DFT results

Formula	Symmetry	Functional	Result
AuIn2Sr8	C2/m, #12	DFT-r2SCAN	worst-axis ρ_0λ 90.7 ×10⁻¹⁶ Ω m²
Ge2La2NNb2	I4/mmm, #139	DFT-r2SCAN	worst-axis ρ_0λ 41.1 ×10⁻¹⁶ Ω m²
BaPZr	P4/nmm, #129	r²SCAN+rVV10	worst-axis ρ_0λ 54.0 ×10⁻¹⁶ Ω m²
Ba3Pt	Cmmm, #65	r²SCAN+rVV10	worst-axis ρ_0λ 70.3 ×10⁻¹⁶ Ω m²
Gd2CoGe2	C2/m	DFT-r2SCAN	worst-axis ρ_0λ 51.3 ×10⁻¹⁶ Ω m²; transport spin polarization P_t -8 %
MnNi2Pt9	P4/mmm, #123	DFT-r2SCAN	worst-axis ρ_0λ 10.7 ×10⁻¹⁶ Ω m²; transport spin polarization P_t 22 %
Sr2Zn	C2/m, #12	DFT-r2SCAN	worst-axis ρ_0λ 37.8 ×10⁻¹⁶ Ω m²; transport spin polarization P_t -15 %
CuLa2Si2	C2/m, #12	DFT-r2SCAN	worst-axis ρ_0λ 87.9 ×10⁻¹⁶ Ω m²